- oxygen-vacancy–sulfur complex near the interface of an amorphous HfO2 film on amorphous InGa3Zn2O8, within non-crystalline HfO2, 0.2 Å from interface no. 1: TASK (remark: one site in one model; a metastable level in HSE06; the passivant doesn't stay bonded at the defect; the defect moves or rebonds away from this site; includes a wider rearrangement of the stack; the same calculation in HSE06 missed its lab check) (+5/+4) charge transition level above the a-InGa3Zn2O8 VBM 1.10 eV
- V_O defect in the interface region of a-Al2O3 on a-InGa3Zn2O8, within non-crystalline Al2O3, 0.7 Å from interface no. 1: HISS (remark: one site in one model; one charge is only metastable; includes a wider rearrangement of the stack; an unsure charge correction; a lower structure may be missing; the same calculation in HSE06 missed its lab check) (+2/+1) charge transition level above the a-InGa3Zn2O8 VBM 5.99 eV, (+2/0) charge transition level above the a-InGa3Zn2O8 VBM 4.72 eV